gaseous NiF | PBE0-D3(BJ) | R(Ni-F), central atom-ligand 1.731 angstrom | IAO charge on the central Ni 0.70 e | QTAIM atomic charge q(Ni) at the central atom 0.69 e